Calculated properties

When Cs2HfBr6 (Fm-3m) is measured, a = 10.91 Å (K2PtCl6 type).
Q: What does r²SCAN give for vacancy-ordered double perovskite cesium hexabromohafnate (space group Fm-3m)?
A: The D_calc is 4.645 g/cm3, the mean nearest-neighbour distance is 2.899 Å, the lattice parameter along the a axis is 10.97 Å and the average of the 6 shortest interatomic distances from the Hf site is 2.618 Å.

Task: estimate the GGA-PBEsol result for Ba2MnZn2As2O2 (space group I4/mmm) (ferromagnetic (110) sheets with alternating magnetization).
Answer: D_calc 6.364 g/cm3 and mean nearest-neighbour distance 2.439 Å